Calculated properties

Compound & Space group & System & Theory & Remark & Result \\
\hline
K5Br4I & C2/m & on the lattice of Tl5Br4I & DD-PBE0 & - & computed minimum direct energy gap 6.550 eV \\
MgHgZnS3 & P3m1 & - & mBJ & - & effective mass of electrons 0.28 mₑ \\
Cu2HgGeSe2Te2 & #1 & - & PBEsol & - & cell volume per atom 25 Å³/atom \\
RhCu & #221 & - & PBEsol & without LO-TO splitting & ω_max(Γ) 248 1/cm \\
K2Na2PoSe & P4/nmm & - & HSE06 & - & effective mass of electrons 0.21 mₑ \\
NbMo2S3Se3 & #156 & ε_[1-100] = +1%, uniaxial & GFN1-xTB (tight binding) & doubtful: it relaxed to a cell whose proportions differ from the given one's by over 8% & DOS within ~0.2 eV of EF 0.514 states/eV per atom; elastic strain energy 0.682 meV per atom; σ_uniaxial (tensile > 0) 1.152 GPa \\
In4CuO7 & #12 & under 4 GPa & HSE06 & - & cell volume per atom 13 Å³/atom \\
GaAlNSb & P3m1 & - & HSE03 & - & computed electronic band gap 0.0 eV \\
Hf3Mn2Pd & #123 & - & SevenNet-0 (machine-learned potential) & without LO-TO splitting & ω_max(Γ) 188 1/cm \\
Cd5S3Se2 & #71 & [001]–[100] shear strain: +2.25% & vdW-DF-cx & - & computed electronic band gap 0.0 eV \\
VSn2S4Se2 & #12 & - & rVV10 & - & cell volume per atom 23 Å³/atom \\
C6H8B2O4 & #2 & (010) plane strained biaxially by +2.4% & r2SCAN+D4 & - & effective mass of electrons 1.66 mₑ \\